Calculated properties

| Crystal | Case | Functional | Remark | Result |
|---|---|---|---|---|
| Si(100)-(2×1):H with one H on each dimer atom | etch step (*Si)Si(OH)3 + H2O(g) + H2O(g) → *SiH + H2O(g) + Si(OH)4(g) (H2O breaking the last Si-Si back bond, with a second H2O as the proton's relay; once the site has reacted with 2 H2O), 1.18 nm² cell | ωB97M-V//r²SCAN+rVV10 with a CCSD(T) cluster correction | r2SCAN+rVV10 missed its lab check on barriers; a higher saddle may lie on the way; the saddle may be that of another motion | reaction barrier with respect to the adsorbed reactant 1.39 eV; energy of the TS referenced to the separated reactants 0.45 eV; reverse activation energy from the adsorbed products 2.30 eV |
| OH-terminated amorphous InGaZnO<sub>4</sub> (6.9 OH nm⁻²) | O atom (in ClHInO; bonded to H and In, and to Ga of the surface; donating an H bond to O) of the adsorbed product of the step O-InCl2* + H2O → O-InCl(OH)* + HCl (earlier: InCl3 monomer binds at O-H and loses Cl as HCl), coverage 0.86 per nm² | HSE06 ΔSCF on r²SCAN+rVV10 geometries | not checked against measurements; one small patch, and a learned potential made the glass; the surface is metastable, as it has a lower form; the product may have lower forms | oxygen 1s core-electron binding energy shift (ΔCEBE) from O bonded to 2 H in gaseous H<sub>2</sub>O -4.09 eV |